{"formula": "beta-silicon nitride", "case": "complex formed by silicon-site phosphorus and silicon-site phosphorus (PSi–PSi), charge -1, spin 1/2, about C1 symmetry, nucleus: Si with 4 N at 1.73 to 1.75 Å, 2.88 Å from the atom with the most spin", "xc": "HSE06", "remark": "this charge is never the stable one; the isotropic part lacks core polarization", "principal ²⁹Si hyperfine value (smallest in size) [MHz]": -27.2, "principal ²⁹Si hyperfine value (middle in size) [MHz]": -27.8, "principal ²⁹Si hyperfine value (largest in size) [MHz]": -33.9}
{"formula": "diamond cubic silicon", "case": "aluminum–vacancy pair (AlSi–VSi), charge 0, spin 1/2, about C2h symmetry, nucleus: Si with 3 Si at 2.36 to 2.40 Å and 1 Al at 2.77 Å, with the most spin, mean of 2 alike", "xc": "HSE06", "remark": "sensitive to the k-mesh; the isotropic part lacks core polarization", "principal ²⁹Si hyperfine value (smallest in size) [MHz]": -144, "principal ²⁹Si hyperfine value (middle in size) [MHz]": -145, "principal ²⁹Si hyperfine value (largest in size) [MHz]": -207}
{"formula": "orthorhombic Si2N2O (disilicon dinitride oxide)", "sg": "Cmc21", "case": "silicon-site aluminum (AlSi), charge 0, spin 1/2, about C1 symmetry, nucleus: Si with 1 O at 1.61 Å and 3 N at 1.71 to 1.76 Å, 1.76 Å from the atom with the most spin, mean of 2 alike", "xc": "HSE06", "remark": "the isotropic part lacks core polarization", "principal ²⁹Si hyperfine value (smallest in size) [MHz]": 25.6, "principal ²⁹Si hyperfine value (middle in size) [MHz]": 25.9, "principal ²⁹Si hyperfine value (largest in size) [MHz]": 26.3}
{"formula": "4H-silicon carbide", "case": "complex formed by a carbon self-interstitial and an interstitial hydrogen atom (C_{i}–H_{i}), 4H polytype, charge 0, spin 1/2, about Cs symmetry, nucleus: Si with 4 C at 1.78 to 1.90 Å, 1.78 Å from the atom with the most spin", "xc": "HSE06", "remark": "the isotropic part lacks core polarization", "principal ²⁹Si hyperfine value (smallest in size) [MHz]": 27.2, "principal ²⁹Si hyperfine value (middle in size) [MHz]": 30.7, "principal ²⁹Si hyperfine value (largest in size) [MHz]": 33.3}
{"formula": "zinc-blende SiGe", "case": "germanium–silicon divacancy (VGe–VSi), an ordered alloy, charge +1, spin 1/2, about Cs symmetry, nucleus: Si with 4 Ge at 2.40 to 2.41 Å, 3.92 Å from the atom with the most spin", "xc": "HSE06", "remark": "the isotropic part lacks core polarization", "principal ²⁹Si hyperfine value (smallest in size) [MHz]": -21.8, "principal ²⁹Si hyperfine value (middle in size) [MHz]": -22.5, "principal ²⁹Si hyperfine value (largest in size) [MHz]": -35.1}
{"formula": "α-quartz SiO2", "sg": "P3221", "case": "Sn on Si's site next to interstitial O, charge +2, spin 1, about C1 symmetry, nucleus: Si with 4 O at 1.56 to 1.92 Å, 2.77 Å from the atom with the most spin", "xc": "HSE06", "remark": "the isotropic part lacks core polarization", "principal ²⁹Si hyperfine value (smallest in size) [MHz]": -5.96, "principal ²⁹Si hyperfine value (middle in size) [MHz]": -6.14, "principal ²⁹Si hyperfine value (largest in size) [MHz]": -14.2}